{"formula": "Cr4O(PO4)2", "sg": "P2_1/c", "xc": "r²SCAN+U", "largest spin moment within a sphere [μB]": 3.12, "best other order less best altermagnet [meV per magnetic atom]": -2.3}
{"formula": "Ba2Mn2S5", "sg": "P4/mmm", "xc": "r²SCAN", "largest spin moment within a sphere [μB]": 3.73}
{"formula": "CrFe2As6", "sg": "P2/m", "xc": "r²SCAN", "largest spin moment within a sphere [μB]": 2.48}
{"formula": "CsKMoBr6", "sg": "P312", "xc": "r²SCAN+U+rVV10", "largest spin moment within a sphere [μB]": 1.63}
{"formula": "Tl3Sc2PuS6", "sg": "C2/m", "xc": "r²SCAN", "largest spin moment within a sphere [μB]": 4.69}
{"formula": "zinc blende manganese(II) selenide", "xc": "r²SCAN", "largest spin moment within a sphere [μB]": 4.25}
{"formula": "C8H5Mn2NO8", "sg": "P-1", "xc": "r²SCAN+rVV10", "largest spin moment within a sphere [μB]": 4.22}
{"formula": "BaCuZnF7", "sg": "P21/c", "xc": "r²SCAN", "largest spin moment within a sphere [μB]": 1.20, "best other order less best altermagnet [meV per magnetic atom]": -2.2}
{"formula": "VPd6In", "sg": "P4/mmm", "xc": "r²SCAN", "largest spin moment within a sphere [μB]": 1.59}
{"formula": "Fe4Rh5Ir4", "sg": "I4/m", "xc": "r²SCAN", "largest spin moment within a sphere [μB]": 3.27, "best other order less best altermagnet [meV per magnetic atom]": -37}
{"formula": "MgGeIrO6", "sg": "P-31c", "xc": "r²SCAN", "largest spin moment within a sphere [μB]": 1.01}
{"formula": "BaCu3O4", "sg": "Cmmm", "xc": "r²SCAN", "largest spin moment within a sphere [μB]": 0.57}
{"formula": "CsAgPuSe3", "sg": "Cmcm", "xc": "r²SCAN+rVV10", "largest spin moment within a sphere [μB]": 4.29, "best other order less best altermagnet [meV per magnetic atom]": -20}
{"formula": "SrTaF6", "sg": "R-3m", "xc": "r²SCAN", "largest spin moment within a sphere [μB]": 0.39}
{"formula": "La3CuAl2O9", "sg": "P-3m1", "xc": "r²SCAN", "largest spin moment within a sphere [μB]": 1.05}
{"formula": "Na3MgRu2O6", "sg": "P-1", "xc": "r²SCAN", "largest spin moment within a sphere [μB]": 0.29}
{"formula": "Sr6AlMo3O14", "sg": "C2", "xc": "r²SCAN+U", "largest spin moment within a sphere [μB]": 1.42}
{"formula": "MnNi5Zn2", "sg": "I4/mmm", "xc": "r²SCAN", "largest spin moment within a sphere [μB]": 3.56}
{"formula": "EuPd2Si2", "sg": "I4/mmm", "xc": "r²SCAN", "largest spin moment within a sphere [μB]": 6.72}
{"formula": "CrSnO(BO3)", "sg": "Pnma", "xc": "r²SCAN+U", "largest spin moment within a sphere [μB]": 2.39, "mean spin splitting in the top 1 eV of filled states [eV]": 0.054, "mean spin splitting in the bottom 1 eV of empty states [eV]": 0.020, "best other order less best altermagnet [meV per magnetic atom]": 0.3}
{"formula": "double perovskite Y2CoRuO6", "expt.": "ordered moment = 1.71 μB (for Co)", "xc": "r²SCAN+U", "largest spin moment within a sphere [μB]": 2.57, "mean spin splitting in the top 1 eV of filled states [eV]": 0.032, "mean spin splitting in the bottom 1 eV of empty states [eV]": 0.025, "best other order less best altermagnet [meV per magnetic atom]": 0.4}
{"formula": "Ba3YTi2O8", "sg": "P-1", "xc": "r²SCAN+U", "largest spin moment within a sphere [μB]": 0.46}
{"formula": "MgMn3Pd12", "sg": "P4/mmm", "xc": "r²SCAN", "largest spin moment within a sphere [μB]": 4.19}
{"formula": "CuMg(SO4)2", "sg": "P2_1/c", "xc": "r²SCAN+U", "largest spin moment within a sphere [μB]": 0.75, "mean spin splitting in the top 1 eV of filled states [eV]": 0.017, "mean spin splitting in the bottom 1 eV of empty states [eV]": 0.001, "best other order less best altermagnet [meV per magnetic atom]": 0.0}
{"formula": "μ-Nb6Fe7", "sg": "R-3m", "xc": "r²SCAN", "largest spin moment within a sphere [μB]": 2.72}
{"formula": "LiBa3IrO6", "sg": "C2/c", "xc": "r²SCAN", "largest spin moment within a sphere [μB]": 0.80, "best other order less best altermagnet [meV per magnetic atom]": -0.4}
{"formula": "MgVCl4", "sg": "P2/m", "xc": "r²SCAN+U+rVV10", "largest spin moment within a sphere [μB]": 2.48}
{"formula": "V5Al8", "sg": "Fmm2", "xc": "r²SCAN", "largest spin moment within a sphere [μB]": 1.92, "best other order less best altermagnet [meV per magnetic atom]": -98}
{"formula": "LaCr2P2", "sg": "I4/mmm", "xc": "r²SCAN", "largest spin moment within a sphere [μB]": 2.79}
{"formula": "SrRh3Cu2", "sg": "P6/mmm", "xc": "r²SCAN", "largest spin moment within a sphere [μB]": 0.49}
{"formula": "Rb2MgPa2Te6", "sg": "C2/m", "xc": "r²SCAN+rVV10", "largest spin moment within a sphere [μB]": 1.07}
{"formula": "V12AlSn3", "sg": "Pmmm", "xc": "r²SCAN", "largest spin moment within a sphere [μB]": 1.45}